Calculated properties

HSE run on LaHfGe3(11-20) slab [P63/mmc], 6.4 Å thick film finished: electronic density of states near the Fermi level (within about 0.2 eV) = 0.448 states/eV per atom
HSE run on HfTi3Bi2P2 [P3m1] finished: electronic density of states near the Fermi level (within about 0.2 eV) = 0.264 states/eV per atom
GGA-PBEsol run on MoRu4Co [P-6m2] finished: electronic density of states near the Fermi level (within about 0.2 eV) = 0.989 states/eV per atom, electron spin polarization in an energy window around E_F = -3.91 %, VRH shear modulus G = 158.6 GPa, VRH-averaged elastic modulus E = 405.9 GPa, elastic modulus C11 = 513.4 GPa, elastic modulus C12 = 222.8 GPa
HISS run on Pt2ZnGe2, thin film exposing the (11-20) face, ~9 Å thick, indexed on the ordered crystal's axes, outermost Pt replaced by Ni finished: electronic density of states near the Fermi level (within about 0.2 eV) = 0.240 states/eV per atom
HSEsol run on SrPtAs(11-20) slab [P-6m2], 8.5 Å thick film finished: electronic density of states near the Fermi level (within about 0.2 eV) = 0.560 states/eV per atom
HSE run on Mg2LaPd(0 1 0) slab [Cmcm], 10.4 Å thick film finished: electronic density of states near the Fermi level (within about 0.2 eV) = 0.638 states/eV per atom
GGA-PBEsol run on FeRh5Ga4 [P4/mmm] finished: electronic density of states near the Fermi level (within about 0.2 eV) = 0.471 states/eV per atom, electron spin polarization in an energy window around E_F = -47.07 %, largest on-site spin moment = 3.152 Bohr magnetons
HSE run on Rh2Zn4GeSi(11-20) slab [P-6m2], 8.1 Å thick film (remark: doubtful: the cells may differ in a second way, such as a distortion that only some of them made, so their differences needn't come from the stated change) finished: electronic density of states near the Fermi level (within about 0.2 eV) = 0.187 states/eV per atom
HISS run on MgPt8 [I4/mmm], (110) surface, 17.6 Å film finished: electronic density of states near the Fermi level (within about 0.2 eV) = 0.648 states/eV per atom
PBEsol+SOC run on FeCo4 [R-3m], (0001) surface, 4.0 Å film finished: electronic density of states near the Fermi level (within about 0.2 eV) = 1.347 states/eV per atom, largest on-site spin moment = 2.744 Bohr magnetons, magnitude of the largest atomic orbital magnetic moment = 0.102 Bohr magnetons
HISS run on Ni2Al5, thin film exposing the (001) face, roughly 10 Å in thickness, outermost Al sites occupied by Ga finished: electronic density of states near the Fermi level (within about 0.2 eV) = 0.294 states/eV per atom
BEEF-vdW run on AgCu5 [Cmmm], (010) surface, 10.9 Å film (remark: doubtful) finished: electronic density of states near the Fermi level (within about 0.2 eV) = 0.265 states/eV per atom